rVV10 predicts that the manganese iron germanide Mn<sub>3</sub>Fe<sub>2</sub>Ge<sub>3</sub> (Fmmm, #69) has a bulk modulus B of 190 GPa.